[r²SCAN ΔSCF on r²SCAN+rVV10 geometries] α-cristobalite SiO2 (101) with silanol number α_OH = 4.9 nm⁻² (single silanols), N atom (in C6H20N4Ta; bonded to 2 C and Ta; accepting an H bond from O) of the adsorbed product of the step O-Ta(NMe2)4* + NH3 → O-Ta(NH2)(NMe2)3* + HNMe2 (earlier: Ta(NMe2)5 binds at O-H and loses NMe2 as HNMe2), areal coverage of 0.61 per square nanometer (remark: its lab check passed, but had no case like this; the product may have lower forms): N 1s binding energy (referenced to the vacuum level of the adsorbate-free surface, calibrated to one measured line) = 404.17 eV
[PBEsol ΔSCF on r²SCAN+rVV10 geometries] bare (10-10)-oriented β-Si3N4 surface, N atom (bonded to 3 H, and to Si of the surface) of intact adsorbed NH3, areal coverage of 0.76 per square nanometer (remark: its lab check passed, but had no case like this): N 1s binding energy (referenced to the vacuum level of the adsorbate-free surface, calibrated to one measured line) = 408.90 eV, N 1s chemical shift referenced to the substrate's own N 1s line = 5.24 eV
[r²SCAN ΔSCF on r²SCAN+rVV10 geometries] bare AlN(10-10) surface, surface N atom (bonded to 3 Al, and to C of the adsorbate; level with the adsorbate-free surface's top heavy atom) beside reacted W(CO)6 (split into C6O5W (on Al and N) and O (on Al)), areal coverage of 1.08 per square nanometer (remark: its lab check passed, but had no case like this; other products may be lower): N 1s binding energy (referenced to the vacuum level of the adsorbate-free surface, calibrated to one measured line) = 402.64 eV, N 1s chemical shift referenced to the substrate's own N 1s line = 1.53 eV, N 1s core-level shift excluding final-state screening, relative to the same line of the substrate = 1.39 eV, core-hole screening contribution to the N 1s BE shift relative to the substrate signal = 0.14 eV
[r²SCAN ΔSCF on r²SCAN+rVV10 geometries] chlorinated α-Al2O3(0001) (5.1 terminal Cl/nm², 5.1 bridging OH/nm²), N atom (in C4H13N2Si; bonded to 2 C and Si) of the adsorbed product of the step O-H* + SiH(NMe2)3 → O-SiH(NMe2)2* + HNMe2, areal coverage of 0.73 per square nanometer (remark: its lab check passed, but had no case like this; the product may have lower forms): N 1s binding energy (referenced to the vacuum level of the adsorbate-free surface, calibrated to one measured line) = 405.34 eV
[RPBE ΔSCF on r²SCAN+rVV10 geometries] bare TiN(100) surface, N atom (in C3H8N; bonded to 2 C, and to Ti of the surface) of the adsorbed product of the step Zr(NEtMe)4 → Zr(NEtMe)3* + NEtMe*, areal coverage of 0.86 per square nanometer (remark: its lab check passed, but had no case like this; the product may have lower forms; the hole is probably overscreened in this small cell): BE(N 1s) relative to the Fermi edge with single-line experimental calibration = 397.86 eV, N 1s chemical shift referenced to the substrate's own N 1s line = 0.65 eV
[PBEsol ΔSCF on r²SCAN+rVV10 geometries] (-111)-oriented monoclinic HfO2 with a hydroxylated surface holding 2.3 terminal OH, 2.3 bridged OH and 2.3 H2O per square nanometre, N atom (in C12H33HfN4; bonded to H, 2 C and Hf) of reacted Hf(NEtMe)4 (turned into C12H33HfN4 (with H from the slab, on Hf and O)), areal coverage of 0.76 per square nanometer (remark: its lab check passed, but had no case like this; other products may be lower): N 1s binding energy (referenced to the vacuum level of the adsorbate-free surface, calibrated to one measured line) = 404.62 eV